Computed values

According to DFT (r2SCAN), an O atom (bonded to 4 Zn; 3.15 Å from the defect) at interstitial H (charge -1; as H on metal; nearest metals Zn at 1.7 Å, In at 1.9 Å, Ga at 2.9 Å, In at 3.1 Å and Ga at 3.5 Å) in InGaZnO4 quenched into the amorphous state at 270 K ps⁻¹ (remark: not checked against measurements; a learned potential made the glass; usually not the lowest form at this charge; includes a lasting rearrangement of the glass; without the cell's charged background, about 0.2 eV higher per unit of positive charge; with the core hole its sign may differ) has an initial-state O 1s core-level binding energy shift relative to the O average in the defect-free film of -0.66 eV and an O 1s binding energy shift without final-state effects, relative to the same atom in the absence of the defect of 0.06 eV.
According to DFT (r2SCAN), an O atom (bonded to 1 Ga and 2 Zn; 2.98 Å from the defect) at interstitial H (charge +1; as a hydroxyl; nearest metals Zn at 2.4 Å, In at 2.4 Å, Zn at 2.6 Å, Ga at 2.7 Å and Zn at 2.9 Å) in amorphous In-Ga-Zn-O (In:Ga:Zn = 2:2:1) (remark: not checked against measurements; a learned potential made the glass; without the cell's charged background, about 0.2 eV higher per unit of positive charge; with the core hole its sign may differ) has an initial-state O 1s core-level binding energy shift relative to the O average in the defect-free film of 0.25 eV and an O 1s binding energy shift without final-state effects, relative to the same atom in the absence of the defect of 0.23 eV.
At the DFT (r2SCAN) level, an O atom (bonded to 2 Ga and 1 Zn; 3.20 Å from the defect) at interstitial H (charge +1; as a hydroxyl; nearest metals Ga at 2.3 Å, Ga at 2.4 Å, Zn at 2.4 Å, Ga at 2.7 Å and Ga at 2.8 Å) in amorphous ternary oxide containing gallium and zinc in a mole ratio of 5 to 1 (remark: not checked against measurements; a learned potential made the glass; without the cell's charged background, about 0.2 eV higher per unit of positive charge; with the core hole its sign may differ) shows an initial-state O 1s core-level binding energy shift relative to the O average in the defect-free film of -0.01 eV and an O 1s binding energy shift without final-state effects, relative to the same atom in the absence of the defect of 0.05 eV.
According to DFT (r2SCAN), an O atom (bonded to 2 In and 1 Ga; 3.00 Å from the defect) at an O vacancy holding one H (charge +1; as H on metal; the missing O was bonded to 1 In and 2 Ga; nearest metals In at 1.9 Å, Ga at 2.4 Å, Ga at 2.7 Å, Zn at 3.2 Å and Zn at 3.3 Å) in amorphous In-Ga-Zn oxide (In:Ga:Zn = 2:1:1) (remark: not checked against measurements; a learned potential made the glass; without the cell's charged background, about 0.2 eV higher per unit of positive charge; with the core hole its sign may differ) has an initial-state O 1s core-level binding energy shift relative to the O average in the defect-free film of 0.32 eV and an O 1s binding energy shift without final-state effects, relative to the same atom in the absence of the defect of 0.01 eV.
At the DFT (r2SCAN) level, an O atom (bonded to 2 In and 1 Zn; 3.10 Å from the defect) at an O vacancy holding one H (charge -1; as H on metal; the missing O was bonded to 3 In; nearest metals In at 1.9 Å, In at 2.2 Å, In at 2.4 Å, In at 2.5 Å and Ga at 3.6 Å) in amorphous In-Ga-Zn-O (In:Ga:Zn = 5:1:6) (remark: not checked against measurements; a learned potential made the glass; it may ionize in a larger cell; metals trap two of the electrons, and in HSE06 such forms are almost never as stable as charge +1; includes a lasting rearrangement of the glass; without the cell's charged background, about 0.2 eV higher per unit of positive charge; with the core hole its sign may differ) shows an initial-state O 1s core-level binding energy shift relative to the O average in the defect-free film of -0.42 eV and an O 1s binding energy shift without final-state effects, relative to the same atom in the absence of the defect of 0.04 eV.
According to DFT (r2SCAN), an O atom (bonded to 1 Ga and 3 Zn; 2.92 Å from the defect) at interstitial H (charge +1; as a hydroxyl; nearest metals Zn at 2.5 Å, Zn at 2.7 Å, In at 2.7 Å, Zn at 2.7 Å and Ga at 2.8 Å) in amorphous In-Ga-Zn-O (In:Ga:Zn = 1:3:6) (remark: not checked against measurements; a learned potential made the glass; includes a lasting rearrangement of the glass; without the cell's charged background, about 0.2 eV higher per unit of positive charge; with the core hole its sign may differ) has an initial-state O 1s core-level binding energy shift relative to the O average in the defect-free film of 0.08 eV and an O 1s binding energy shift without final-state effects, relative to the same atom in the absence of the defect of 0.13 eV.
According to DFT (r2SCAN), an O atom (bonded to 3 In; 3.21 Å from the defect) at an O vacancy holding one H (charge +1; as H on metal; the missing O was bonded to 2 In and 1 Ga; nearest metals Ga at 2.0 Å, In at 2.4 Å, In at 2.7 Å, In at 3.1 Å and In at 3.3 Å) in amorphous In-Ga-Zn-O (In:Ga:Zn = 10:1:1) (remark: not checked against measurements; a learned potential made the glass; without the cell's charged background, about 0.2 eV higher per unit of positive charge; with the core hole its sign may differ) has an initial-state O 1s core-level binding energy shift relative to the O average in the defect-free film of -0.11 eV and an O 1s binding energy shift without final-state effects, relative to the same atom in the absence of the defect of 0.11 eV.
According to DFT (r2SCAN), an O atom (bonded to 2 Ga and 2 Zn; 3.73 Å from the defect) at an O vacancy holding one H (charge -1; as H on metal; the missing O was bonded to 3 Ga; nearest metals Ga at 1.6 Å, Ga at 1.8 Å, Ga at 2.1 Å, Ga at 3.4 Å and Ga at 3.6 Å) in amorphous In-Ga-Zn oxide (In:Ga:Zn = 1:3:2) (remark: not checked against measurements; a learned potential made the glass; metals trap two of the electrons, and in HSE06 such forms are almost never as stable as charge +1; without the cell's charged background, about 0.2 eV higher per unit of positive charge; with the core hole its sign may differ) has an initial-state O 1s core-level binding energy shift relative to the O average in the defect-free film of 0.09 eV and an O 1s binding energy shift without final-state effects, relative to the same atom in the absence of the defect of -0.09 eV.
At the DFT (r2SCAN) level, an O atom (bonded to 3 In and 1 Zn; 2.66 Å from the defect) at interstitial H (charge -1; as H on metal; nearest metals In at 2.0 Å, In at 2.0 Å, Zn at 2.8 Å, In at 2.9 Å and In at 3.8 Å) in amorphous In-Zn oxide (In:Zn = 1:1) (remark: not checked against measurements; a learned potential made the glass; usually not the lowest form at this charge; without the cell's charged background, about 0.2 eV higher per unit of positive charge; with the core hole its sign may differ) shows an initial-state O 1s core-level binding energy shift relative to the O average in the defect-free film of 0.12 eV and an O 1s binding energy shift without final-state effects, relative to the same atom in the absence of the defect of -0.29 eV.
According to DFT (r2SCAN), an O atom (bonded to 2 In and 1 Zn; to 2 In, 1 Ga and 1 Zn without the defect; 3.92 Å from the defect) at interstitial H (charge -1; as a hydroxyl; nearest metals Ga at 2.3 Å, Zn at 2.4 Å, Zn at 2.5 Å, Zn at 2.5 Å and In at 3.1 Å) in amorphous In-Ga-Zn-O (In:Ga:Zn = 1:1:2) (remark: not checked against measurements; a learned potential made the glass; it may ionize in a larger cell; metals trap two of the electrons, and in HSE06 such forms are almost never as stable as charge +1; without the cell's charged background, about 0.2 eV higher per unit of positive charge; with the core hole its sign may differ) has an initial-state O 1s core-level binding energy shift relative to the O average in the defect-free film of -0.33 eV and an O 1s binding energy shift without final-state effects, relative to the same atom in the absence of the defect of -0.30 eV.
According to DFT (r2SCAN), an O atom (bonded to 4 Zn; 3.42 Å from the defect) at an O vacancy holding two H (charge +2; as one H on metal and a hydroxyl; the missing O was bonded to 1 In and 3 Zn; nearest metals Zn at 1.9 Å, Zn at 2.2 Å, In at 2.3 Å, Zn at 2.8 Å and Zn at 3.1 Å) in amorphous ternary oxide containing indium and zinc in a mole ratio of 1 to 5 (remark: not checked against measurements; a learned potential made the glass; without the cell's charged background, about 0.2 eV higher per unit of positive charge; with the core hole its sign may differ) has an initial-state O 1s core-level binding energy shift relative to the O average in the defect-free film of -0.16 eV and an O 1s binding energy shift without final-state effects, relative to the same atom in the absence of the defect of 0.02 eV.
According to DFT (r2SCAN), an O atom (bonded to 1 In, 1 Ga and 1 Zn; to 1 In, 2 Ga and 1 Zn without the defect; 2.93 Å from the defect) at an O vacancy (charge +2; the missing O was bonded to 3 In and 1 Ga; nearest metals In at 2.0 Å, In at 2.4 Å, In at 2.7 Å, Ga at 2.9 Å and In at 3.2 Å) in amorphous In-Ga-Zn oxide (In:Ga:Zn = 4:2:3) (remark: not checked against measurements; a learned potential made the glass; without the cell's charged background, about 0.2 eV higher per unit of positive charge; with the core hole its sign may differ) has an initial-state O 1s core-level binding energy shift relative to the O average in the defect-free film of -0.35 eV and an O 1s binding energy shift without final-state effects, relative to the same atom in the absence of the defect of -0.48 eV.
At the DFT (r2SCAN) level, an O atom (bonded to 1 Ga and 2 Zn; 3.50 Å from the defect) at interstitial H (charge +1; as a hydroxyl; nearest metals Zn at 2.3 Å, Ga at 2.4 Å, Zn at 2.6 Å, Zn at 2.8 Å and Ga at 3.1 Å) in amorphous ternary oxide containing gallium and zinc in a mole ratio of 2 to 1 (remark: not checked against measurements; a learned potential made the glass; without the cell's charged background, about 0.2 eV higher per unit of positive charge; with the core hole its sign may differ) shows an initial-state O 1s core-level binding energy shift relative to the O average in the defect-free film of -0.77 eV and an O 1s binding energy shift without final-state effects, relative to the same atom in the absence of the defect of 0.05 eV.
At the DFT (r2SCAN) level, an O atom (bonded to 1 Ga and 3 Zn; 3.08 Å from the defect) at an O vacancy holding one H (charge +1; as H on metal; the missing O was bonded to 4 Zn; nearest metals Zn at 1.7 Å, Zn at 2.1 Å, Zn at 2.8 Å, Zn at 3.2 Å and Zn at 3.6 Å) in amorphous ternary oxide containing gallium and zinc in a mole ratio of 1 to 5 (remark: not checked against measurements; a learned potential made the glass; includes a lasting rearrangement of the glass; without the cell's charged background, about 0.2 eV higher per unit of positive charge; with the core hole its sign may differ) shows an initial-state O 1s core-level binding energy shift relative to the O average in the defect-free film of 0.35 eV and an O 1s binding energy shift without final-state effects, relative to the same atom in the absence of the defect of 0.17 eV.
According to DFT (r2SCAN), an O atom (bonded to 3 In and 1 Zn; 3.17 Å from the defect) at an O vacancy holding one H (charge +1; as H on metal; the missing O was bonded to 4 In; nearest metals In at 2.0 Å, In at 2.2 Å, In at 2.8 Å, In at 3.0 Å and In at 3.6 Å) in amorphous In-Zn oxide (In:Zn = 5:1) (remark: not checked against measurements; a learned potential made the glass; without the cell's charged background, about 0.2 eV higher per unit of positive charge; with the core hole its sign may differ) has an initial-state O 1s core-level binding energy shift relative to the O average in the defect-free film of 0.18 eV and an O 1s binding energy shift without final-state effects, relative to the same atom in the absence of the defect of 0.00 eV.
At the DFT (r2SCAN) level, an O atom (bonded to 2 In and 2 Zn; 2.82 Å from the defect) at interstitial H (charge -1; as H on metal; nearest metals Zn at 1.7 Å, Zn at 1.7 Å, Zn at 1.8 Å, Zn at 2.8 Å and In at 3.2 Å) in amorphous ternary oxide containing indium and zinc in a mole ratio of 1 to 2 (remark: not checked against measurements; a learned potential made the glass; it may ionize in a larger cell; usually not the lowest form at this charge; without the cell's charged background, about 0.2 eV higher per unit of positive charge; with the core hole its sign may differ) shows an initial-state O 1s core-level binding energy shift relative to the O average in the defect-free film of -0.07 eV and an O 1s binding energy shift without final-state effects, relative to the same atom in the absence of the defect of -0.14 eV.
At the DFT (r2SCAN) level, an O atom (of a hydroxyl; neighbours In at 2.17 Å (which has 6 O), In at 2.21 Å (6 O), In at 2.63 Å (5 O); H at 0.972 Å; 0.97 Å from the defect) at an O vacancy holding two H (charge +2; as one H on metal and a hydroxyl; the missing O was bonded to 2 In, 1 Ga and 1 Zn; nearest metals Zn at 2.0 Å, Ga at 2.1 Å, In at 2.5 Å, In at 2.9 Å and Ga at 3.2 Å) in amorphous In-Ga-Zn-O (In:Ga:Zn = 1:2:1) (remark: not checked against measurements; a learned potential made the glass; without the cell's charged background, about 0.2 eV higher per unit of positive charge; with the core hole its sign may differ) shows an initial-state O 1s core-level binding energy shift relative to the O average in the defect-free film of 0.83 eV and an O 1s binding energy shift without final-state effects, relative to the same atom in the absence of the defect of 1.16 eV.
At the DFT (r2SCAN) level, an O atom (bonded to 1 Ga and 2 Zn; 3.74 Å from the defect) at interstitial H (charge -1; as a hydroxyl; nearest metals Zn at 2.4 Å, Ga at 2.5 Å, In at 2.6 Å, In at 2.7 Å and In at 2.8 Å) in amorphous In-Ga-Zn-O (In:Ga:Zn = 5:1:3) (remark: not checked against measurements; a learned potential made the glass; metals trap two of the electrons, and in HSE06 such forms are almost never as stable as charge +1; without the cell's charged background, about 0.2 eV higher per unit of positive charge; with the core hole its sign may differ) shows an initial-state O 1s core-level binding energy shift relative to the O average in the defect-free film of 0.11 eV and an O 1s binding energy shift without final-state effects, relative to the same atom in the absence of the defect of 0.12 eV.